Computed values

The band of the Al-O stretch of O bonded to Al and two Hf (mixed with the skeletal bend at Hf bonded to C and six O; one mode per cell) at the reacting site after the step O-H* + AlMe3 → O-AlMe2* + CH4 on hydroxylated (-111) face of monoclinic-phase HfO2 with singly coordinated OH at 2.3 nm⁻² and bridging OH at 2.3 nm⁻² (1.3 nm² supercell) was studied in rev-vdW-DF2 (remark: not checked against measurements; the product may have lower forms), where its surface-normal component of the infrared intensity per cell equals 120 km/mol.
The reaction O-W(NtBu)2(NMe2)* + H2O → O-W(NtBu)(NHtBu)(NMe2)(OH)* (addition across a double bond; following O-H* + W(NtBu)2(NMe2)2 → O-W(NtBu)2(NMe2)* + HNMe2; the grafted W is bonded to one O of the surface) on α-cristobalite SiO2(101) with 4.9 single silanols per nm² (1.63 nm² cell) was studied in HSE06-D3(BJ)//r2SCAN+rVV10 (remark: not checked against measurements), where its reactant adsorption energy (negative if bound) equals -0.74 eV, its reaction energy relative to the separated reactants equals -0.64 eV and its ΔE_r (separated reactants → product) at the best site found equals -0.74 eV.